Calculated properties

When CsRu2AsP (space group Cmcm) is calculated with DFT (PBEsol), the density of states within about 0.4 eV of the Fermi level is 0.532 states/eV per atom, the shear modulus (Hill average) is 27.68 GPa, the Young's modulus (Hill average) is 69.03 GPa, the highest zone-centre vibration of the computed cell is 414.0 cm⁻¹, the energy of mixing from CsRu2As2 and CsRu2P2 in the I4/mmm structure is -2.978 meV/atom and the Poisson's ratio (Hill average) is 0.247.

When a substitutional Sb impurity at the Te site (Sb_Te) (next to 2 Ti and 1 Zr) in ZrTiSe₃Te (space group Pm, no. 6) (substituted fraction x = 1/4) is calculated with optB88-vdW, the density of states within about 0.4 eV of the Fermi level is 0.376 states/eV per atom.

When a neutral Pd-on-Al antisite defect (Pd_Al) in YPd₂Al₃ (space group P6/mmm, no. 191) (supercell of 54 atoms) is calculated with HSE06 hybrid DFT, the density of states within about 0.4 eV of the Fermi level is 0.371 states/eV per atom.

When Hf substituting for Ru in Ru2B3 (space group P63/mmc) (1 in 16) is calculated with DFT (PBEsol), the density of states within about 0.4 eV of the Fermi level is 0.242 states/eV per atom.